derived from perturbation theory for the dielectric response (r2SCAN) predicts that NaInSe₂ [I4̄2d] has a largest principal refractive index of 2.22 and an average In BEC of 2.75 e.
r2SCAN predicts that Ta4InC2 [Cmcm] has a B0 of 224 GPa.
r2SCAN+rVV10 predicts that the (110) surface of Hf3O3N2 [Cmcm] has a VBM depth below vacuum of 5.6 eV.
perturbation theory (r2SCAN) predicts that TiSn9O20 [C2/m] has a high-frequency dielectric constant ε∞ used in the AMSET calculation of 4.3.
r2SCAN gives LiYCu2Ge2 [P-3m1] a B0 of 93 GPa.
HSE06+D3 predicts that ZrSeS [P3m1] (temperature: 300) has a lattice thermal conductivity along the c axis at 300 K (BTE, HSE06) of 4.28 W/(m K).
AMSET without the carriers' screening of phonons (r2SCAN's bands fitted to HSE06's, with spin-orbit coupling) gives MgAl₂GeN₄ [Pmn2₁] (temperature: 300, bands: hse06, carriers: holes, doping: 19) an AMSET-calculated hole mobility μh at 300 K of 69 cm²/(V s), an AMSET hole mobility along the second-best axis at 300 K of 23 cm²/(V s), a relative contribution of polar optical phonons to hole scattering in the pure crystal at 300 K of 49 %, an inverse hole lifetime due to polar phonons in the impurity-free crystal at 300 K of 11.6 per ps, a μh (p = 10¹⁹ cm⁻³, 300 K, AMSET) of 23 cm²/(V s) and an AMSET-predicted p-type electrical conductivity at a carrier density of 10¹⁹ cm⁻³ and T = 300 K of 38 S/cm.
r2SCAN predicts that Y₁₀Ge₃Bi₃ (101̄0) [P6̄2m] has an E_surf of 1.0 J m⁻².
HSE06 predicts that KTb₂CuSe₄ [Cmcm] (remark: 4f levels left out) has a computed smallest valence-to-conduction band separation at the same k-point of 1.89 eV.
PBEsol, with the gap widened to HSE06's gives AgZn₂InS₄ [I4̄2m] an optical dielectric constant ε∞ with the gap opened to match HSE06 of 5.8 and a static dielectric constant with the band gap corrected to the HSE06 value of 9.3.
r2SCAN gives BaCrF₅ [P2₁2₁2₁] a net magnetic moment μ of 0.0 μB per atom.
HSE06 predicts that anorthite (CAS2) [P1̄] has a computed smallest valence-to-conduction band separation at the same k-point of 6.77 eV.
HSE06 with spin-orbit coupling where it matters, at 300 K predicts that Mg2Sn2AsP3 [C2] has a conduction-band DOS effective mass from HSE06 of 0.15 mₑ.
r2SCAN gives BaTiOF₄ [Pbcm] an E_f of -3.9 eV per atom.
r2SCAN predicts that pyrite-type osmium diselenide has a G-modulus of 118 GPa and a modulus of elasticity of 289 GPa.
derived from AMSET without the carriers' screening of phonons (r2SCAN's bands fitted to HSE06's, with spin-orbit coupling), and from the phonons' Boltzmann equation (r2SCAN) gives FeSi4P4 [P1] a ZT_max (p-type, T = 900 K, κph scaled from 300 K) of 0.172.